| Compound | Symmetry | Method | Hill shear modulus [GPa] | Young's modulus (Voigt–Reuss–Hill average) [GPa] | Elastic constant C11 [GPa] | Elastic constant C12 [GPa] | Elastic constant C13 [GPa] | Elastic constant C33 [GPa] |
|---|---|---|---|---|---|---|---|---|
| SrCu3 | R-3m | PET-OMat-S (machine-learned potential) | 22.70 | 59.65 | 123.4 | 58.10 | 16.04 | 79.99 |